Simulation summary

As₄CaLa₂Y (P2/m) by r²SCAN+rVV10 -> σ_abs/V for a small spherical nanoparticle in water at λ = 400–700 nm 14 μm²/μm³, σ_abs/V for a small spherical nanoparticle in water at λ = 700–1350 nm 11 μm²/μm³
Fr₂In₃ (I4/mmm) by r2SCAN meta-GGA -> σ_abs/V for a small spherical nanoparticle in water at λ = 400–700 nm 19 μm²/μm³, σ_abs/V for a small spherical nanoparticle in water at λ = 700–1350 nm 3.3 μm²/μm³
I₄KRb₂Tl (P2/m) by HSE06 hybrid DFT -> calculated minimum direct band gap 4.28 eV, calculated band gap with SOC 3.87 eV, calculated Eg^dir (with SOC) 3.89 eV
MoNb₂Ru (P4/mmm) by r2SCAN meta-GGA -> main component Vzz of the EFG tensor at Nb 0.07 ×10²¹ V/m², niobium electric field gradient (EFG) asymmetry parameter 0.00, abs(CQ) for Nb 0.535 MHz, max. NQR freq. (Nb) 0.089 MHz, main component Vzz of the EFG tensor at Mo 6.20 ×10²¹ V/m², molybdenum electric field gradient (EFG) asymmetry parameter 0.00
Ga₃La₂Ni₄Zn (P4̄m2) by r2SCAN meta-GGA -> shortest Ni–Ga bond length 2.41 Å, shortest Ni–Zn bond length 2.45 Å, shortest La–Ni bond length 3.17 Å
C5H5CuN6O (P21/c) by r²SCAN+rVV10 -> main component Vzz of the EFG tensor at Cu 4.31 ×10²¹ V/m², copper electric field gradient (EFG) asymmetry parameter 0.08, abs(CQ) for Cu 22.9 MHz, max. NQR freq. (Cu) 11.5 MHz, main component Vzz of the EFG tensor at O -13.8 ×10²¹ V/m², oxygen electric field gradient (EFG) asymmetry parameter 0.46
Sc4Co2RuGa (R-3m) by r²SCAN + SOC -> magnetocrystalline anisotropy constant 0.13 MJ/m³, magnetic anisotropy energy (MAE) 0.056 meV per magnetic atom
Ca₂PtZn (P4/mmm) by r2SCAN meta-GGA -> ρλ figure of merit along the worst transport axis 13.9 ×10⁻¹⁶ Ω m²
Hg4SeS3 (Pmn21) by r²SCAN+rVV10 -> Hg 5d orbital occupancy per atom 10, occupied Hg 5d band center relative to the Fermi level -6.59 eV, Se 4p orbital occupancy per atom 5.0, occupied Se 4p band center relative to the Fermi level -2.46 eV, S 3p orbital occupancy per atom 5.0, occupied S 3p band center relative to the Fermi level -2.89 eV
C11H14N4O9Zn (P-1) by r2SCAN meta-GGA -> Eg (r2SCAN, no SOC) 2.90 eV
Au₂Pd₃Zn₄ (C2/m) by r2SCAN meta-GGA -> reflectance at a wavelength of 450 nm 47 %, reflectance at a wavelength of 550 nm 64 %, reflectance at a wavelength of 633 nm 75 %, reflectance at a wavelength of 650 nm 76 %
H₆Rb₄Zn (Cm) by r2SCAN meta-GGA -> average atomic basin volume of rubidium from Bader analysis 31.1 Å^3, average atomic basin volume of zinc from Bader analysis 16.9 Å^3, average atomic basin volume of hydrogen from Bader analysis 17.5 Å^3
Al₂Ir₃Zr (P4/mmm) by r2SCAN meta-GGA -> cell volume per atom 14.8 Å3/atom
AlY₂ (P6₃/mmc) by r2SCAN meta-GGA -> main component Vzz of the EFG tensor at Al 0.70 ×10²¹ V/m², aluminum electric field gradient (EFG) asymmetry parameter 0.00, abs(CQ) for Al 2.49 MHz, max. NQR freq. (Al) 0.748 MHz
Al₄MgNiO₈ (R3m) by r²SCAN+U -> E_form -3.03 eV per atom
Ge₂O₇ScY (C2) by HSE06 hybrid DFT -> calculated bandgap energy 5.95 eV